Relaxed structures from a DFT study of the aqueous equilibrium [WO4]²⁻ + C6H5NO2 ⇌ [WO3(C6H4NO2)(OH)]²⁻; ligand, in any protonation state: picolinate

They can include metastable forms and fragments. Learned potentials proposed many of the starting structures.

A dissolved species (6 C, 5 H, 1 N, 6 O and 1 W atoms, charge -2, singlet), relaxed in B3LYP-D4 in a continuum of water:
19
pbc="F F F"
W 0.726 -0.869 2.213
N -0.327 0.066 0.265
C -1.637 0.309 0.152
C -2.182 0.905 -0.988
C -1.33 1.255 -2.037
C 0.036 0.996 -1.912
C 0.499 0.397 -0.741
C 1.961 0.075 -0.521
O 2.236 -0.488 0.596
O 2.796 0.352 -1.396
H -2.264 0.019 0.997
H -3.256 1.087 -1.043
H -1.724 1.723 -2.941
H 0.741 1.25 -2.704
O 0.967 0.87 2.59
O 1.918 -1.645 3.286
O -0.863 -1.203 2.93
O 0.517 -2.513 0.975
H 1.185 -2.586 0.28

A dissolved species (6 C, 5 H, 1 N, 6 O and 1 W atoms, charge -2, singlet), relaxed in B3LYP-D4 in a continuum of water:
19
pbc="F F F"
W 1.39 1.517 1.426
N -0.098 0.366 -0.037
C -1.229 0.894 -0.52
C -2.041 0.203 -1.421
C -1.659 -1.076 -1.826
C -0.478 -1.622 -1.318
C 0.278 -0.867 -0.423
C 1.571 -1.379 0.179
O 1.985 -2.511 -0.126
O 2.153 -0.578 0.984
H -1.486 1.897 -0.173
H -2.955 0.669 -1.791
H -2.273 -1.643 -2.529
H -0.14 -2.617 -1.605
O 2.62 1.798 2.679
O 0.282 0.346 2.723
O 2.254 1.893 -0.101
O 0.267 2.891 1.527
H -0.439 -0.18 2.352

A dissolved species (6 C, 7 H, 1 N, 7 O and 1 W atoms, charge -2, singlet), relaxed in B3LYP-D4 in a continuum of water:
22
pbc="F F F"
W -0.374 0.211 -2.498
N 0.137 -0.485 0.094
C 1.269 -1.204 0.157
C 1.948 -1.469 1.347
C 1.437 -0.945 2.534
C 0.271 -0.184 2.475
C -0.361 0.014 1.24
C -1.677 0.784 1.233
O -1.742 1.81 1.949
O -2.635 0.305 0.556
H 1.647 -1.584 -0.793
H 2.858 -2.07 1.331
H 1.937 -1.124 3.488
H -0.165 0.248 3.377
O 1.43 0.984 -2.232
O 0.328 -1.399 -2.72
O -2.138 -0.316 -1.929
O -0.75 0.712 -4.132
O -0.762 1.952 -1.453
H -2.362 -0.169 -0.967
H 1.396 1.874 -1.85
H -1.691 2.055 -1.207

A dissolved species (6 C, 5 H, 1 N, 6 O and 1 W atoms, charge -2, singlet), relaxed in B3LYP-D4 in a continuum of water:
19
pbc="F F F"
W -1.529 1.808 -0.383
N 0.168 0.09 -0.142
C 1.229 0.179 -0.967
C 2.28 -0.732 -0.961
C 2.248 -1.78 -0.041
C 1.161 -1.87 0.825
C 0.126 -0.929 0.741
C -1.073 -1.133 1.664
O -2.16 -1.454 1.122
O -0.846 -1.045 2.899
H 1.226 1.027 -1.652
H 3.107 -0.608 -1.662
H 3.056 -2.514 0.004
H 1.094 -2.67 1.564
O -2.287 0.57 -1.416
O -1.594 1.676 1.387
O -2.908 3.19 -0.491
O -0.176 2.71 -1.102
H -3.124 3.486 -1.389

A dissolved species (6 C, 7 H, 1 N, 7 O and 1 W atoms, charge -2, singlet), relaxed in B3LYP-D4 in a continuum of water:
22
pbc="F F F"
W -0.561 0.186 -2.452
N 0.054 -0.428 0.102
C 1.228 -1.077 0.162
C 1.949 -1.256 1.342
C 1.437 -0.716 2.521
C 0.226 -0.029 2.467
C -0.448 0.082 1.243
C -1.814 0.761 1.245
O -1.92 1.827 1.895
O -2.76 0.165 0.651
H 1.605 -1.467 -0.784
H 2.893 -1.804 1.324
H 1.971 -0.827 3.468
H -0.214 0.41 3.363
O 1.24 1.053 -2.236
O 0.244 -1.371 -2.704
O -2.275 -0.467 -1.845
O -1.005 0.666 -4.076
O -1.015 1.887 -1.447
H -2.492 -0.313 -0.883
H 1.956 0.427 -2.419
H -0.3 2.292 -0.939

A dissolved species (6 C, 7 H, 1 N, 7 O and 1 W atoms, charge -2, singlet), relaxed in B3LYP-D4 in a continuum of water:
22
pbc="F F F"
W -0.842 1.211 -2.218
N -0.052 0.102 0.335
C 0.137 1.151 1.148
C 0.514 1.034 2.487
C 0.69 -0.243 3.017
C 0.47 -1.341 2.186
C 0.107 -1.133 0.848
C -0.107 -2.361 -0.036
O 0.075 -2.243 -1.286
O -0.439 -3.424 0.537
H -0.017 2.138 0.708
H 0.664 1.931 3.091
H 0.989 -0.385 4.058
H 0.584 -2.359 2.558
O 0.762 0.046 -2.571
O -1.961 2.007 -1.103
O 0.597 2.484 -1.727
O -1.277 1.815 -3.801
O -1.816 -0.488 -2.214
H 0.718 -0.808 -2.084
H 1.477 2.14 -1.939
H -1.273 -1.274 -1.993

A dissolved species with 12 outer waters (6 C, 29 H, 1 N, 18 O and 1 W atoms, charge -2, singlet), relaxed in B3LYP-D4 in a continuum of water:
55
pbc="F F F"
W 0.084 -0.904 1.327
N -1.479 -0.004 -0.208
C -2.66 0.52 0.129
C -3.524 1.062 -0.825
C -3.136 1.061 -2.165
C -1.893 0.524 -2.509
C -1.093 0.002 -1.496
C 0.263 -0.599 -1.75
O 0.824 -1.135 -0.741
O 0.784 -0.552 -2.885
H -2.922 0.499 1.187
H -4.484 1.475 -0.511
H -3.791 1.475 -2.934
H -1.545 0.503 -3.541
O 0.772 0.759 1.192
O 1.48 -1.815 1.971
O -1.074 -0.733 2.653
O -0.904 -2.589 0.663
H -0.495 -2.993 -0.115
O 0.894 1.89 -4.178
H 0.006 2.131 -4.483
H 0.786 0.995 -3.782
O -0.301 3.052 0.177
H 0.282 3.207 -0.602
H 0.04 2.204 0.56
O -3.393 -3.872 4.564
H -4.252 -3.965 5
H -3.5 -3.089 3.965
O -3.623 -1.708 2.894
H -3.734 -2.07 1.984
H -2.716 -1.318 2.868
O 0.223 4.949 2.069
H 0.023 4.277 1.367
H -0.33 5.711 1.845
O -3.534 -2.751 0.311
H -2.538 -2.667 0.384
H -3.794 -2.094 -0.351
O 1.766 -4.532 2.038
H 1.647 -3.551 2.012
H 2.562 -4.69 1.509
O 4.972 1.764 1.475
H 5.199 2.705 1.455
H 4.23 1.672 0.827
O 2.903 1.468 -0.307
H 2.127 1.151 0.229
H 3.127 0.732 -0.92
O 1.572 3.324 -1.867
H 1.318 2.85 -2.691
H 2.124 2.677 -1.365
O 3.854 -1.932 0.454
H 3.01 -1.85 0.95
H 3.687 -1.509 -0.41
O 3.466 -0.607 -2.094
H 2.584 -0.673 -2.526
H 4.103 -0.436 -2.804

A dissolved species with 12 outer waters (6 C, 29 H, 1 N, 18 O and 1 W atoms, charge -2, singlet), relaxed in B3LYP-D4 in a continuum of water:
55
pbc="F F F"
W -0.432 0.012 0.855
N -1.722 1.213 -0.729
C -2.863 1.852 -0.458
C -3.593 2.508 -1.452
C -3.115 2.49 -2.763
C -1.916 1.827 -3.037
C -1.247 1.205 -1.986
C 0.072 0.499 -2.164
O 0.589 0.026 -1.096
O 0.589 0.415 -3.292
H -3.202 1.831 0.577
H -4.521 3.019 -1.192
H -3.666 2.988 -3.563
H -1.496 1.792 -4.042
O 0.43 1.603 1.034
O 0.699 -1.078 1.699
O -1.811 0.204 1.954
O -1.322 -1.508 -0.165
H -0.708 -2.045 -0.712
O 3.803 -0.938 -0.835
H 3.568 -0.135 -0.296
H 4.771 -0.98 -0.83
O 2.938 -0.362 3.135
H 3.466 -1.19 3.081
H 2.084 -0.608 2.709
O 4.165 -2.883 2.751
H 5.064 -2.849 2.39
H 3.579 -2.988 1.961
O 2.362 -1.702 -3.133
H 2.919 -1.435 -2.37
H 1.779 -0.92 -3.273
O -3.724 -1.405 -1.287
H -2.789 -1.421 -0.929
H -3.754 -0.638 -1.877
O 3.179 1.162 0.8
H 3.269 0.679 1.654
H 2.218 1.38 0.78
O 0.835 3.579 -0.802
H -0.018 3.716 -1.238
H 0.668 2.848 -0.156
O 2.417 -2.865 0.608
H 2.962 -2.252 0.06
H 1.768 -2.256 1.042
O -1.988 -1.464 4.149
H -1.92 -0.874 3.363
H -2.908 -1.766 4.141
O -4.415 -0.677 1.366
H -4.305 -0.921 0.421
H -3.524 -0.35 1.616
O 0.567 -3.204 -1.53
H 1.162 -3.246 -0.75
H 1.112 -2.706 -2.181
O -0.948 3.582 2.305
H -0.673 4.382 1.833
H -0.454 2.853 1.852
